PET-OMat-S (machine-learned potential) predicts that In3Al4P3As4 [R3m] has a single-crystal elastic constant C44 of 30.43 GPa. PET-MAD-S 1.6 (machine-learned potential) predicts that GaB4N3As2 [R3m] has a single-crystal elastic constant C44 of 82.51 GPa. SevenNet-0 (machine-learned potential) gives Li2NbBiO6 [R3] a single-crystal elastic constant C44 of 12.31 GPa, a Voigt-Reuss-Hill Poisson ratio ν_VRH of 0.337, a polycrystalline longitudinal sound velocity of 4.149 km/s, a transverse sound velocity v_t of the polycrystalline aggregate of 2.055 km/s and a Debye temperature (elastic) of 296.8 K. PET-OMat-S (machine-learned potential) gives Sc2AlN3 [P-3m1] a single-crystal elastic constant C44 of 128.2 GPa, a Voigt-Reuss-Hill Poisson ratio ν_VRH of 0.232, a polycrystalline longitudinal sound velocity of 9.648 km/s, a transverse sound velocity v_t of the polycrystalline aggregate of 5.702 km/s and a Debye temperature (elastic) of 858.8 K.